Computed values

Formula & Symmetry & Case & Theory & Remark & Result \\
\hline
monoclinic HfO2 & P21/c & Ba on Hf's site next to F on O's site, on the O site with 3 Hf neighbours at a mean 2.08 Å, net spin 0 μB at charge +1 and 1 μB at charge 0 & DFT-r2SCAN & one charge is never the lowest (negative U); the host also self-traps holes; such energies were too low in their lab check & vertical photoionization energy for hole emission from charge state +1 4.20 eV \\
In$_2$O$_3$ with an amorphous structure & - & O atom (bonded to 5 In at 2.22 to 2.52 Å), melt-quench model no. 6, without defects & LAK on r2SCAN geometries & such values missed their lab check; a learned potential made the glass & C_Q(¹⁷O) -2.78 MHz \\
vacuum-separated Hf$_{0.5}$Zr$_{0.5}$O$_2$ (001) slab containing 6 cation layers and constructed from the monoclinic structure (space group P21/c) & - & Hf and Zr in alternate planes, 2×1 cell, bare, doped with 1 Ti for Hf per 53 Å² cell, dopants in the second cation layer at the face with the lower vacuum level before doping & r2SCAN+rVV10 & not checked against measurements & average ECN of Ti 4.9; mean titanium bond length ⟨d⟩ 1.938 angstrom; average Bader charge of Ti 2.33 e; mean Δ(bond vector) far from dopants 0.01 angstrom \\
diamond cubic Si & Fd-3m & In on Si's site next to Se on Si's site, charge 0, spin 1/2, about C3v symmetry, nucleus: In with 3 Si at 2.51 Å and 1 Se at 2.74 Å, part of the defect, 4.12 Å from the atom with the most spin & DD-PBE0 on HSE06 geometries & probably depends on the cell's size & local spin population from Voronoi analysis 0.018 electrons \\